DFT results

As measured, unstrained CsCl (CsCl type, Pm-3m) has a band gap of 8.3 eV (mostly low-temperature values). HSE06@PBE predicts that CsCl [Pm-3m] (on the lattice of CsBr) has a calculated smallest direct gap of 5.766 eV. rSCAN predicts that LuAlN<sub>2</sub> [P4/mmm] has a calculated smallest direct gap of 0.947 eV.